Computed values

* AgZnAlF₆ in No. 163, mobile holes (h⁺): r2SCAN with spin–orbit coupling (remark: The holes are so heavy that they may hop rather than move in bands, which the calculation assumes) Seebeck coefficient at 600 K (doping 1e+18 per cm³) 855 μV/K, Seebeck coefficient at 600 K (doping 1e+19 per cm³) 656 μV/K, Seebeck coefficient at 600 K (doping 1e+20 per cm³) 458 μV/K, Seebeck coefficient at 600 K (doping 1e+21 per cm³) 258 μV/K
* beta-ZnB₄O₇, electrons in the conduction band: r2SCAN with spin–orbit coupling Seebeck coefficient at 600 K (doping 1e+18 per cm³) -537 μV/K, Seebeck coefficient at 600 K (doping 1e+19 per cm³) -340 μV/K, Seebeck coefficient at 600 K (doping 1e+20 per cm³) -159 μV/K, Seebeck coefficient at 600 K (doping 1e+21 per cm³) -57 μV/K
* MgHg₂S₃ in No. 44, mobile holes (h⁺): HSE06 with spin–orbit coupling Seebeck coefficient at 600 K (doping 1e+18 per cm³) 643 μV/K, Seebeck coefficient at 600 K (doping 1e+19 per cm³) 446 μV/K, Seebeck coefficient at 600 K (doping 1e+20 per cm³) 259 μV/K, Seebeck coefficient at 600 K (doping 1e+21 per cm³) 112 μV/K
* ZnAu₂O₄ in No. 88, mobile holes (h⁺): HSE06 with spin–orbit coupling Seebeck coefficient at 600 K (doping 1e+18 per cm³) 764 μV/K, Seebeck coefficient at 600 K (doping 1e+19 per cm³) 566 μV/K, Seebeck coefficient at 600 K (doping 1e+20 per cm³) 367 μV/K, Seebeck coefficient at 600 K (doping 1e+21 per cm³) 169 μV/K
* Zn2SnGeP4 in I-4, holes: r2SCAN with spin–orbit coupling Seebeck coefficient at 600 K (doping 1e+18 per cm³) 628 μV/K, Seebeck coefficient at 600 K (doping 1e+19 per cm³) 430 μV/K, Seebeck coefficient at 600 K (doping 1e+20 per cm³) 240 μV/K, Seebeck coefficient at 600 K (doping 1e+21 per cm³) 83 μV/K
* AgHg₂InS₄ in No. 8, electrons in the conduction band: HSE06 with spin–orbit coupling Seebeck coefficient at 600 K (doping 1e+18 per cm³) -307 μV/K, Seebeck coefficient at 600 K (doping 1e+19 per cm³) -135 μV/K, Seebeck coefficient at 600 K (doping 1e+20 per cm³) -45 μV/K
* Sr2SiO4 in Fddd, holes: r2SCAN with spin–orbit coupling Seebeck coefficient at 600 K (doping 1e+18 per cm³) 774 μV/K, Seebeck coefficient at 600 K (doping 1e+19 per cm³) 576 μV/K, Seebeck coefficient at 600 K (doping 1e+20 per cm³) 378 μV/K, Seebeck coefficient at 600 K (doping 1e+21 per cm³) 181 μV/K
* AgCu₂TaSe₄ in No. 111, electrons in the conduction band: r2SCAN with spin–orbit coupling Seebeck coefficient at 600 K (doping 1e+18 per cm³) -665 μV/K, Seebeck coefficient at 600 K (doping 1e+19 per cm³) -468 μV/K, Seebeck coefficient at 600 K (doping 1e+20 per cm³) -279 μV/K, Seebeck coefficient at 600 K (doping 1e+21 per cm³) -118 μV/K
* Cu₂BeSiS₄ in No. 121, electrons in the conduction band: r2SCAN with spin–orbit coupling Seebeck coefficient at 600 K (doping 1e+18 per cm³) -661 μV/K, Seebeck coefficient at 600 K (doping 1e+19 per cm³) -464 μV/K, Seebeck coefficient at 600 K (doping 1e+20 per cm³) -280 μV/K, Seebeck coefficient at 600 K (doping 1e+21 per cm³) -150 μV/K
* Ca₂(BO₃)Cl in No. 14, mobile holes (h⁺): r2SCAN with spin–orbit coupling (remark: The holes are so heavy that they may hop rather than move in bands, which the calculation assumes) Seebeck coefficient at 600 K (doping 1e+18 per cm³) 775 μV/K, Seebeck coefficient at 600 K (doping 1e+19 per cm³) 576 μV/K, Seebeck coefficient at 600 K (doping 1e+20 per cm³) 378 μV/K, Seebeck coefficient at 600 K (doping 1e+21 per cm³) 179 μV/K
* Pb₂O₃ in No. 14, mobile holes (h⁺): HSE06 with spin–orbit coupling Seebeck coefficient at 600 K (doping 1e+18 per cm³) 719 μV/K, Seebeck coefficient at 600 K (doping 1e+19 per cm³) 521 μV/K, Seebeck coefficient at 600 K (doping 1e+20 per cm³) 323 μV/K, Seebeck coefficient at 600 K (doping 1e+21 per cm³) 132 μV/K
* BaAu2O4 in I41/a, holes: HSE06 with spin–orbit coupling Seebeck coefficient at 600 K (doping 1e+18 per cm³) 818 μV/K, Seebeck coefficient at 600 K (doping 1e+19 per cm³) 620 μV/K, Seebeck coefficient at 600 K (doping 1e+20 per cm³) 423 μV/K, Seebeck coefficient at 600 K (doping 1e+21 per cm³) 232 μV/K
* GaGeAsSe in No. 156, electrons in the conduction band: r2SCAN with spin–orbit coupling (remark: The undoped crystal's own electrons and holes change the coefficient by 10 μV/K or more up to 10¹⁸ per cm³ at 900 K, and the second set's often at heavier doping and lower temperature too. Those values hang on the gap, and on giving electrons and holes the same relaxation time. r2SCAN usually makes a gap too narrow. HSE06 gives these bands a gap of 1.10 eV) Seebeck coefficient at 600 K (doping 1e+18 per cm³) -595 μV/K, Seebeck coefficient at 600 K (doping 1e+19 per cm³) -400 μV/K, Seebeck coefficient at 600 K (doping 1e+20 per cm³) -219 μV/K, Seebeck coefficient at 600 K (doping 1e+21 per cm³) -87 μV/K
* PbFCl-type CaHCl in No. 129, mobile holes (h⁺): HSE06 with spin–orbit coupling Seebeck coefficient at 600 K (doping 1e+18 per cm³) 770 μV/K, Seebeck coefficient at 600 K (doping 1e+19 per cm³) 572 μV/K, Seebeck coefficient at 600 K (doping 1e+20 per cm³) 373 μV/K, Seebeck coefficient at 600 K (doping 1e+21 per cm³) 170 μV/K
* CaTiTeO6 in P-31c, electrons: r2SCAN with spin–orbit coupling Seebeck coefficient at 600 K (doping 1e+18 per cm³) -660 μV/K, Seebeck coefficient at 600 K (doping 1e+19 per cm³) -462 μV/K, Seebeck coefficient at 600 K (doping 1e+20 per cm³) -266 μV/K, Seebeck coefficient at 600 K (doping 1e+21 per cm³) -85 μV/K
* rhombohedral GaF₃, electrons in the conduction band: r2SCAN with spin–orbit coupling Seebeck coefficient at 600 K (doping 1e+18 per cm³) -496 μV/K, Seebeck coefficient at 600 K (doping 1e+19 per cm³) -301 μV/K, Seebeck coefficient at 600 K (doping 1e+20 per cm³) -126 μV/K
* In₆TeO₁₂ in No. 148, mobile holes (h⁺): HSE06 with spin–orbit coupling (remark: The holes are so heavy that they may hop rather than move in bands, which the calculation assumes) Seebeck coefficient at 600 K (doping 1e+18 per cm³) 892 μV/K, Seebeck coefficient at 600 K (doping 1e+19 per cm³) 694 μV/K, Seebeck coefficient at 600 K (doping 1e+20 per cm³) 496 μV/K, Seebeck coefficient at 600 K (doping 1e+21 per cm³) 299 μV/K
* Li5GaS4 in P21/m, holes: HSE06 with spin–orbit coupling Seebeck coefficient at 600 K (doping 1e+18 per cm³) 611 μV/K, Seebeck coefficient at 600 K (doping 1e+19 per cm³) 413 μV/K, Seebeck coefficient at 600 K (doping 1e+20 per cm³) 223 μV/K, Seebeck coefficient at 600 K (doping 1e+21 per cm³) 92 μV/K
* β-MoSi₂ in No. 180, electrons in the conduction band: HSE06 with spin–orbit coupling Seebeck coefficient at 600 K (doping 1e+18 per cm³) -422 μV/K, Seebeck coefficient at 600 K (doping 1e+19 per cm³) -375 μV/K, Seebeck coefficient at 600 K (doping 1e+20 per cm³) -191 μV/K, Seebeck coefficient at 600 K (doping 1e+21 per cm³) -78 μV/K
* Ag₂PdO₂ in No. 71, electrons in the conduction band: HSE06 with spin–orbit coupling Seebeck coefficient at 600 K (doping 1e+18 per cm³) -512 μV/K, Seebeck coefficient at 600 K (doping 1e+19 per cm³) -316 μV/K, Seebeck coefficient at 600 K (doping 1e+20 per cm³) -141 μV/K, Seebeck coefficient at 600 K (doping 1e+21 per cm³) -65 μV/K
* Cu₂CdSnSe₃S in No. 8, mobile holes (h⁺): r2SCAN with spin–orbit coupling (remark: The undoped crystal's own electrons and holes change the coefficient by 10 μV/K or more up to 10¹⁹ per cm³ at 300 K, up to 10²⁰ at 600 K and up to 10²⁰ at 900 K, and the second set's often at heavier doping and lower temperature too. Those values, of which some even have their sign reversed, hang on the gap, and on giving electrons and holes the same relaxation time. r2SCAN usually makes a gap too narrow. HSE06 gives these bands a gap of 0.71 eV) Seebeck coefficient at 600 K (doping 1e+18 per cm³) -58 μV/K, Seebeck coefficient at 600 K (doping 1e+19 per cm³) 50 μV/K, Seebeck coefficient at 600 K (doping 1e+20 per cm³) 261 μV/K, Seebeck coefficient at 600 K (doping 1e+21 per cm³) 120 μV/K
* Ca6ZrS8 in Fm-3m, electrons: r2SCAN with spin–orbit coupling Seebeck coefficient at 600 K (doping 1e+18 per cm³) -665 μV/K, Seebeck coefficient at 600 K (doping 1e+19 per cm³) -467 μV/K, Seebeck coefficient at 600 K (doping 1e+20 per cm³) -274 μV/K, Seebeck coefficient at 600 K (doping 1e+21 per cm³) -107 μV/K
* CH₄N₃Rb in No. 62, mobile holes (h⁺): r2SCAN with spin–orbit coupling Seebeck coefficient at 600 K (doping 1e+18 per cm³) 714 μV/K, Seebeck coefficient at 600 K (doping 1e+19 per cm³) 516 μV/K, Seebeck coefficient at 600 K (doping 1e+20 per cm³) 319 μV/K, Seebeck coefficient at 600 K (doping 1e+21 per cm³) 137 μV/K
* AgGeNbO5 in C2/c, electrons: HSE06 with spin–orbit coupling Seebeck coefficient at 600 K (doping 1e+18 per cm³) -652 μV/K, Seebeck coefficient at 600 K (doping 1e+19 per cm³) -455 μV/K, Seebeck coefficient at 600 K (doping 1e+20 per cm³) -267 μV/K, Seebeck coefficient at 600 K (doping 1e+21 per cm³) -119 μV/K
* TlTbSe₂ in No. 166, mobile holes (h⁺): HSE Seebeck coefficient at 600 K (doping 1e+18 per cm³) 421 μV/K, Seebeck coefficient at 600 K (doping 1e+19 per cm³) 230 μV/K, Seebeck coefficient at 600 K (doping 1e+20 per cm³) 83 μV/K
* Sc2Se2S in C2/m, holes: r2SCAN with spin–orbit coupling (remark: The undoped crystal's own electrons and holes change the coefficient by 10 μV/K or more up to 10¹⁸ per cm³ at 900 K, and the second set's often at heavier doping and lower temperature too. Those values hang on the gap, and on giving electrons and holes the same relaxation time. r2SCAN usually makes a gap too narrow. HSE06 gives these bands a gap of 1.41 eV) Seebeck coefficient at 600 K (doping 1e+18 per cm³) 550 μV/K, Seebeck coefficient at 600 K (doping 1e+19 per cm³) 354 μV/K, Seebeck coefficient at 600 K (doping 1e+20 per cm³) 173 μV/K, Seebeck coefficient at 600 K (doping 1e+21 per cm³) 67 μV/K
* AgCd₂InS₄ in No. 121, electrons in the conduction band: HSE06 with spin–orbit coupling Seebeck coefficient at 600 K (doping 1e+18 per cm³) -359 μV/K, Seebeck coefficient at 600 K (doping 1e+19 per cm³) -175 μV/K, Seebeck coefficient at 600 K (doping 1e+20 per cm³) -55 μV/K
* Sr₄MgRe₂O₁₂ in No. 166, electrons in the conduction band: HSE06 with spin–orbit coupling Seebeck coefficient at 600 K (doping 1e+18 per cm³) -774 μV/K, Seebeck coefficient at 600 K (doping 1e+19 per cm³) -575 μV/K, Seebeck coefficient at 600 K (doping 1e+20 per cm³) -377 μV/K, Seebeck coefficient at 600 K (doping 1e+21 per cm³) -180 μV/K
* SrIn₂P₂ in No. 194, electrons in the conduction band: r2SCAN with spin–orbit coupling (remark: The undoped crystal's own electrons and holes change the coefficient by 10 μV/K or more up to 10¹⁸ per cm³ at 900 K, and the second set's often at heavier doping and lower temperature too. Those values hang on the gap, and on giving electrons and holes the same relaxation time. r2SCAN usually makes a gap too narrow. HSE06 gives these bands a gap of 1.03 eV) Seebeck coefficient at 600 K (doping 1e+18 per cm³) -482 μV/K, Seebeck coefficient at 600 K (doping 1e+19 per cm³) -322 μV/K, Seebeck coefficient at 600 K (doping 1e+20 per cm³) -226 μV/K, Seebeck coefficient at 600 K (doping 1e+21 per cm³) -98 μV/K
* BaMg₃TiN₄ in No. 8, electrons in the conduction band: HSE06 with spin–orbit coupling Seebeck coefficient at 600 K (doping 1e+18 per cm³) -721 μV/K, Seebeck coefficient at 600 K (doping 1e+19 per cm³) -523 μV/K, Seebeck coefficient at 600 K (doping 1e+20 per cm³) -328 μV/K, Seebeck coefficient at 600 K (doping 1e+21 per cm³) -150 μV/K
* Al₂AsP in No. 115, electrons in the conduction band: HSE06 with spin–orbit coupling Seebeck coefficient at 600 K (doping 1e+18 per cm³) -443 μV/K, Seebeck coefficient at 600 K (doping 1e+19 per cm³) -252 μV/K, Seebeck coefficient at 600 K (doping 1e+20 per cm³) -113 μV/K
* Hg₄TeSe₂S in No. 121, mobile holes (h⁺): r2SCAN with spin–orbit coupling (remark: The undoped crystal's own electrons and holes change the coefficient by 10 μV/K or more up to 10¹⁹ per cm³ at 300 K, up to 10²⁰ at 600 K and up to 10²⁰ at 900 K, and the second set's often at heavier doping and lower temperature too. Those values, of which some even have their sign reversed, hang on the gap, and on giving electrons and holes the same relaxation time. r2SCAN usually makes a gap too narrow. HSE06 gives these bands a gap of 0.03 eV) Seebeck coefficient at 600 K (doping 1e+18 per cm³) -49 μV/K, Seebeck coefficient at 600 K (doping 1e+19 per cm³) 3 μV/K, Seebeck coefficient at 600 K (doping 1e+20 per cm³) 174 μV/K, Seebeck coefficient at 600 K (doping 1e+21 per cm³) 87 μV/K